Simulation summary

| Compound | Symmetry | Case | Functional | Calculated electronic band gap [eV] |
|---|---|---|---|---|
| SrZrWO6 | P312 | - | DD-r²SCANH | 6.03 |
| AgTlGeF<sub>6</sub> | F-43m, #216 | - | HSE06@PBE | 5.05 |
| ordered Hf<sub>0.25</sub>Zr<sub>0.75</sub>Si<sub>2</sub> | Cm, #8 | Imm2 configuration | hybrid DFT (HSE06) | 0.00 |
| CH<sub>3</sub>Cl<sub>3</sub>Sn | Pnma, #62 | - | HSE06+D3(BJ) | 5.11 |
| C<sub>23</sub>H<sub>6</sub>F<sub>10</sub>O<sub>2</sub>S<sub>2</sub> | P-1, #2 | - | optB86b-vdW | 1.39 |
| AsTe | Fm-3m, #225 | -1% [001] uniaxial strain | DFT (LDA) | 0.00 |
| Ca3SiN3 | R-3 | - | BLYP | 0.67 |
| Sc<sub>3</sub>Pd<sub>2</sub>Hg | P4/mmm, #123 | in the Sc<sub>3</sub>Cu<sub>2</sub>Hg lattice | BEEF-vdW | 0.00 |